Calculated properties

formula & theory & internuclear separation of the reacting Ti–Br bond in the first reactant [Å] & Mayer bond order (MBO) of the reactive Ti–Br bond in the first reactant & Hirshfeld charge q_Ti in reactant 1 [e] & length of the silicon–hydrogen bond that reacts in the second reactant [Å] & Mayer bond order of the second reactant's reacting silicon–hydrogen bond & Si Hirshfeld charge (reactant 2) [e] \\
\hline
ligand-exchange pathway from TiH₂Br₂ + SiH₄ to TiH₃Br + SiH₃Br in the gas phase & ωB97X-D3(BJ) & 2.31 & 1.17 & 0.41 & 1.48 & 0.96 & 0.29 \\